{"compound": "monoclinic ZrO2", "space_group": "P21/c", "system": "Cd on Zr's site, charge -1, spin 1/2, about C1 symmetry, nucleus: Zr with 7 O at 1.99 to 2.32 Å, 4.71 Å from the atom with the most spin", "method": "DD-PBE0 on HSE06 geometries", "remark": "this charge is never the stable one", "⁹¹Zr quadrupole coupling constant CQ [MHz]": -18.7, "net spin within the atom's Voronoi cell [electrons]": 0.002}